Simulation summary

Co on Mg's site in MgZnTe2 in P-4m2 was studied in r2SCAN+rVV10 with HSE06 band edges (remark: further charges may be stable), where its emission bandwidth at 300 K for hole capture by a center of charge -1 equals 0.23 eV.
A vacant Tm site in RbTmO2 in R-3m, rhombohedral was studied in r2SCAN with HSE06 band edges, where its PL band width W(300 K) for electron capture by the -2 state equals 0.59 eV.